compound & symmetry & system & method & result \\
\hline
ZrV$_{19}$Mo$_4$Si$_8$ & No. 119 & - & LDA & DOS near E$_F$ (about ±0.4 eV) 1.101 states/eV per atom \\
Li$_2$MnSnSe$_4$ & No. 82 & neutral native Se interstitial, 32-atom cell, from the pure elements & r2SCAN & formation enthalpy 1.5 eV \\
ScTe$_4$ & No. 124 & - & PET-MAD-S 1.6 (machine-learned potential) & E$_f$ -0.7 eV per atom \\
Ti$_7$BiGa$_4$N$_4$ & No. 164 & far pair & HSE06 & DOS near E$_F$ (about ±0.4 eV) 0.337 states/eV per atom \\